First-principles data

Compound; Symmetry; System; Functional; Remark; Result
Ca4PS2; Cmcm, orthorhombic; -; r2SCAN+rVV10; -; magnetization M 0.00 μB per atom
Ca3Ga2Ge3O12; Ia-3d, cubic; at a temperature of 600 K; r²SCAN; -; "median mean free path of heat carriers 30 nm; κ-weighted median phonon speed 3.9 km/s; median lifetime of heat-carrying phonons 7.7 ps"
rhombohedral BaTiO3; R3m, rhombohedral; Co atom occupying a Ba lattice site; r2SCAN with HSE06 band edges; -; "classical CC-diagram barrier to nonradiative electron trapping by a defect of charge +1 0.48 eV; luminescence band maximum for radiative capture of an electron by the defect with charge +1 1.34 eV"
BaEuI2F2; P4mm; -; r2SCAN+U; -; Curie-Weiss temperature θCW -1.4 K
Tl2NiI2Cl2; Fmmm, orthorhombic; -; r2SCAN+U+rVV10; -; spacing between the uppermost valence band and the next one of like spin 0.00 eV
2H-MoSeS; -; -; HSE06 + spin-orbit coupling; -; intrinsic thermopower at 600 K -178 μV K⁻¹
BaNiAtO6; C2, monoclinic; -; r2SCAN+U; -; "√⟨u²⟩ per Cartesian component for Ba at 0 K 0.039 Å; √⟨u²⟩ per Cartesian component for Ni at 0 K 0.038 Å; √⟨u²⟩ per Cartesian component for At at 0 K 0.028 Å; √⟨u²⟩ per Cartesian component for O at 0 K 0.060 Å"
Imma zinc orthostannate (001) [spinel (100)] on a Fm-3m SnF3(100) substrate; -; -; r2SCAN+rVV10; -; "work of separation 0.99 J/m2; potential step due to the interface dipole -0.79 eV"
GdIrGe; Pnma; -; r²SCAN; -; "magnitude of the Ir quadrupole coupling constant 263 MHz; maximum iridium nuclear quadrupole resonance (NQR) frequency 145 MHz"
SrLaAuTe3; Pnma, orthorhombic; Mössbauer hyperfine parameters of 197Au; r2SCAN+rVV10; -; "quadrupole splitting ΔEQ of Au 4.43 mm/s; principal EFG component Vzz at the Au site 41.6 ×10²¹ V/m²; quadrupole asymmetry parameter for gold 0.13"
KAuTe2; P4/mbm, tetragonal; Mössbauer hyperfine parameters of 197Au; r2SCAN+rVV10; -; "quadrupole splitting ΔEQ of Au 2.85 mm/s; principal EFG component Vzz at the Au site 26.5 ×10²¹ V/m²; quadrupole asymmetry parameter for gold 0.29"
VNi; Pmma, orthorhombic; -; r²SCAN; The state that began with all its spins parallel has moments of quite other sizes, and lies 51 meV per spin above this order in r2SCAN, which is far less than in the model. So its spins don't follow the model, and none of these values can be relied on; "AFM–PM transition temperature TN 243 K; mean-field critical temperature 500 K; spin wave (SW) bandwidth WSW 345 meV"
CaMnCuAs2; I-4m2, tetragonal; -; r2SCAN + spin-orbit coupling; -; "m_orb(Mn) for M ∥ c 0.016 μB; Mn orbital moment for magnetization along the a axis 0.017 μB; As orbital moment for magnetization along the a axis 0.004 μB"
K2TcCl6; Fm-3m, cubic; -; r2SCAN + spin-orbit coupling; -; "m_orb(Tc) for M ∥ c -0.019 μB; Tc orbital moment for magnetization along the a axis -0.019 μB"
Zr5Al4; P63/mcm, hexagonal; neutral Zr-site vacancy, Wyckoff 4d, x = 1/3, y = 2/3, z = 0, zirconium-rich growth; r²SCAN; ends as Al on Zr's site, 4.9 Å from a vacancy of Al; total magnetic moment change ΔM 0.0 μB
BiFe2InO6; R3, rhombohedral; -; r2SCAN+U; -; "√⟨u²⟩ per Cartesian component for Bi at 298 K 0.077 Å; √⟨u²⟩ per Cartesian component for Fe at 298 K 0.069 Å; √⟨u²⟩ per Cartesian component for In at 298 K 0.068 Å; √⟨u²⟩ per Cartesian component for O at 298 K 0.080 Å"